Simulation summary

Q: What does VASP (PBEsol with hybrid band edges) give for ZnTe, doped with 10^17 cm⁻³ Li, grown at 800 °C with anion share 1?
A: The log10 of the holes per cm³ is 17.35, the log10 of the compensating charge per cm³ is 15.18, the log10 of the solubility per cm³ is 20.68 and the supersaturation is -0.814 eV.

Q: What does PBE give for Ir3V (L12) at V richness 0.7?
A: The mean surface energy is 2.68 J/m² and the spread of the work function is 348 meV.

Task: estimate the r2SCAN result for Rh4Ir2P in No. 123.
Answer: computed band gap 0.00 eV

Task: estimate the DFT code (r2SCAN) result for GaAs (dopant: Zn, doping density: 10^20.15/cm³, growth: 700 °C at anion share 1).
Answer: log10 of the holes per cm³ 20.15, log10 of the compensating charge per cm³ 17.93 and supersaturation 0.0393 eV